Compound & Case & Theory & Remark & ¹¹⁵In Fermi contact hyperfine coupling [MHz] & A_min(¹¹⁵In) (hyperfine principal value of smallest magnitude) [MHz] & ¹¹⁵In hyperfine interaction along the principal axis of second-strongest coupling [MHz] & Strongest principal hyperfine coupling to the indium-115 nucleus [MHz] \\
\hline
amorphous InGaZnO₄ & In atom (neighbours O at 2.10, 2.13, 2.17, 2.20 and 2.28 Å; nearest metal Zn at 3.08 Å; 5.01 Å from the defect) at an O vacancy (charge +1; the missing O was bonded to 2 In and 1 Ga; nearest metals In at 1.7 Å, Ga at 1.9 Å, In at 2.3 Å, Ga at 3.7 Å and Ga at 3.7 Å) & LAK on r²SCAN geometries & not checked against measurements; a learned potential made the glass; the isotropic part lacks core polarization; this form is never the stable one in HSE06 & 48.4 & 46.2 & 46.4 & 52.5 \\